DFT results

a-InGaZnO4 cooled at a rate of 3 × 10¹² K/s, O atom (bonded to 1 Ga and 2 Zn; 2.77 Å from the defect) at interstitial H (charge -1; as a hydroxyl; nearest metals Ga at 2.2 Å, In at 2.5 Å, Zn at 2.6 Å, Ga at 2.7 Å and Ga at 2.8 Å)
functional: DFT (r2SCAN)
remark: such values missed their lab check; a learned potential made the glass; it may ionize in a larger cell; metals trap two of the electrons, and in HSE06 such forms are almost never as stable as charge +1; includes a lasting rearrangement of the glass
electric quadrupole coupling constant C_Q of the O-17 nucleus: 4.40 MHz
asymmetry parameter of the nuclear quadrupole interaction: 0.11

SiH2I2(ads) → SiHI2(ads) + H(ads) on the Mo(111) surface
functional: harmonic transition-state theory on rev-vdW-DF2
remark: this method missed its lab check on barriers; the path may rise further; it probably has a faster way to split; only an estimate, as no saddle converged
log10 k_fwd (s⁻¹) at 200 °C: 6.9
log10 k_fwd (s⁻¹) at 300 °C: 7.9
log10 k_fwd (s⁻¹) at 400 °C: 8.6
log10 of the site-normalized backward rate constant in s⁻¹ at unit coverages, 300 °C: -11.6
base-10 logarithm of the reactive sticking coefficient at 300 °C: 0.0

trivalent silicon defect bonded to two Si atoms and one O atom near the interface of La-doped HfO2/SiO2 on Si(001), distance from interface 4 0.4 Å, within Si, underside (001) face adjoining SiO2
functional: TASK
remark: one site in one model; one charge is only metastable; the same calculation in HSE06 failed its lab check
trap energy ET − EV for the +1/0 transition, referenced to the Si valence band: -0.22 eV

elementary step CH3CH* → CH2CH* + H* on Si-terminated MoSi2(10-11) (hexagonal phase)
functional: rev-vdW-DF2
remark: not checked against measurements
energy of reaction with all species adsorbed separately: 0.07 eV

bare amorphous HfO2 surface, reaction Hf* + 4 Hhfac(g) → Hf vacancy holding 4 H + Hf(hfac)4(g) at a top Hf atom (originally bonded to 5 O), cell area 1.19 nm²
functional: RPBE//r2SCAN+rVV10
remark: r2SCAN+rVV10 missed its lab check on which materials etch; one patch of a glass that a learned potential made
overall reaction energy per atom removed: -2.53 eV

fifth intermediate in the aqueous cleavage of the Si-N bond of Si(NH2)3-NHSi(CH3)3 (a cluster model of SiCN) by H3PO4, 3 further explicit waters, etchant at 1 mol/L, associative path; at this point: adduct
functional: B3LYP-D4/C-PCM
Si(central)–N(leaving) bond length: 1.704 Å
new-bond length d(Si–O): 1.642 Å
angle between the newly bound group and the leaving group at the reaction center: 127 °

m-zirconium oxide
functional: DFT-PBEsol
Zr–O distance (4th nearest O atom): 2.15 Å
Zr–O stretching force constant for the 4th nearest O atom: 3.3 eV/Å²
Zr–O distance (5th nearest O atom): 2.17 Å
Zr–O stretching force constant for the 5th nearest O atom: 3.3 eV/Å²
Zr–O distance (6th nearest O atom): 2.23 Å
Zr–O stretching force constant for the 6th nearest O atom: 1.7 eV/Å²

clean TiN(100) surface, 2,2,6,6-tetramethyl-3,5-heptanedione (enol) adsorbed, supercell area of 1.78 nm²
functional: r2SCAN+rVV10
difference in cell dipole moment, after minus before adsorption (positive if its positive end points outward): -0.19 e Å
Δφ on adsorption: 0.17 eV
ZPE correction to the adsorption energy: -0.04 eV
ΔS_ads^harm at 250 °C, 1 bar: -224 J/(mol K)

Ni3Si (trinickel silicide) (Pm-3m), stoichiometric compound
functional: RPBE + transition-state theory with r2SCAN vibrations
remark: the same calculation in r2SCAN missed its lab check on diffusion in compounds; uses lower magnetic states in which it wasn't relaxed
Arrhenius activation energy of the Ni net-transport diffusion coefficient (not the tracer one) at 300 °C: 2.30 eV
base-10 logarithm of the net-transport diffusion coefficient of nickel, as distinct from its tracer value, in cm²/s at 100 °C: -31.6
base-10 logarithm of the net-transport diffusion coefficient of nickel, as distinct from its tracer value, in cm²/s at 300 °C: -20.8
base-10 logarithm of the net-transport diffusion coefficient of nickel, as distinct from its tracer value, in cm²/s at 400 °C: -17.8

ZnF2 (110), reaction ZnI2* → Zn vacancy + ZnI2(g) at a top Zn atom (originally bonded to 5 F), cell area 1.65 nm²
functional: RPBE//r2SCAN+rVV10
remark: not checked against measurements; a state may be metastable
energy change on desorption of the etch product: -0.02 eV

gas-phase reaction Si(iBu)(NMe2)3 → Si(NMe2)3 + iBu
functional: ωB97M(2)//PBE0-D3(BJ)
BDE at 298 K: 378.7 kJ mol⁻¹

W (110), bare, reaction MoCl5 → MoCl5* (between the inhibitors) at a full inhibitor layer of butylamine (bound by BuNH2 → C4H10N* + ½ H2; 6.1 per nm²), less one molecule per cell,, supercell area of 1.48 nm²
functional: r2SCAN+rVV10
remark: not checked against measurements; the top may be a constrained point on the way into the layer
transition-state energy relative to the separated reactants: -1.22 eV

substitutional Ga on an Hf site near the amorphous HfO2/amorphous InGaZn4O7 interface, 6.1 Å into the amorphous HfO2 from interface 1, at a site bonded to 7 O, Fermi level at the VBM of amorphous InGaZn4O7, against α-Ga and hcp Hf
functional: hybrid DFT (HSE06)
remark: one site in one model; a hybrid's energy for a metal is a doubtful reference; not checked against measurements
E^f (q = 0): 7.17 eV
E^f (q = -1): 8.44 eV

amorphous 1:2:1 indium-gallium-zinc oxide, In atom (with a share of the trapped electrons; neighbours O at 2.10, 2.17, 2.38 and 2.42 Å; nearest metal In at 2.81 Å; 3.99 Å from the defect) at interstitial H (charge -1; as a hydroxyl; nearest metals Zn at 2.3 Å, Zn at 2.4 Å, Ga at 2.5 Å, In at 2.7 Å and In at 3.0 Å)
functional: LAK ΔSCF on r2SCAN geometries
remark: not checked against measurements; a learned potential made the glass; metals trap two of the electrons, and in HSE06 such forms are almost never as stable as charge +1; without the cell's charged background, about 0.2 eV higher per unit of positive charge
indium 3d core-level binding energy minus its mean value in the film without defects: -0.46 eV

sixfold-coordinated site on GaF3(01-12), ligand transfer F* + AlCl(CH3)2 → Cl* + AlF(CH3)2, which hands Cl to a top Ga atom (originally bonded to 6 F), cell area 2.01 nm²
functional: RPBE//r2SCAN+rVV10
remark: r2SCAN+rVV10 missed its lab check on barriers; a higher saddle may lie on the way; a lower path may exist
forward activation energy, relative to the initial state (IS): 0.98 eV
transition-state energy relative to the separated reactants: -0.07 eV
barrier for the reverse step, starting from the adsorbed products: 1.58 eV
largest cumulative energy rise from any state to a later one on the reaction and desorption pathway: 1.31 eV

hexagonal lanthanum(III) oxide (P-3m1), Al substituting for La (Al_La), charge +1, spin 1/2, about Cs symmetry, nucleus: La with 7 O at 2.32 to 2.67 Å, 2.67 Å from the atom with the most spin
functional: r2SCAN on HSE06 geometries
remark: the isotropic part lacks core polarization
isotropic part of the ¹³⁹La hyperfine tensor: 6.13 MHz
¹³⁹La dipolar hyperfine term A_dip (A∥ = A_iso + 2A_dip): 29.0 MHz